{"formula": "cadmium thiogallate (CdGa2S4)", "experimental value": "electronic permittivity = 6.2 (along c, 300 K)", "xc": "r2SCAN", "r2SCAN high-frequency relative permittivity": 5.43}
{"formula": "In3S6Sc", "sg": "Pm, #6", "xc": "r2SCAN", "r2SCAN high-frequency relative permittivity": 6.20}
{"formula": "Cd2SSe2Zn", "sg": "Cmc2_1, #36", "xc": "r2SCAN", "r2SCAN high-frequency relative permittivity": 6.04}
{"formula": "BiS6Sc3", "sg": "P2_1/m, #11", "xc": "r2SCAN", "r2SCAN high-frequency relative permittivity": 9.18}
{"formula": "MgO2Zn", "sg": "P3m1, #156", "xc": "r2SCAN", "r2SCAN high-frequency relative permittivity": 3.43}
{"formula": "LiDyW2O8 (lithium dysprosium tungstate)", "sg": "P2/c, #13", "xc": "r2SCAN", "r2SCAN high-frequency relative permittivity": 4.07}
{"formula": "Mg3S2Se", "sg": "P-3m1, #164", "xc": "r2SCAN", "r2SCAN high-frequency relative permittivity": 5.19}
{"formula": "BeCdTe2", "sg": "I-42d, #122", "xc": "r2SCAN", "r2SCAN high-frequency relative permittivity": 7.35}
{"formula": "KLi3O4Si", "sg": "I4/m, #87", "xc": "r2SCAN", "r2SCAN high-frequency relative permittivity": 2.58}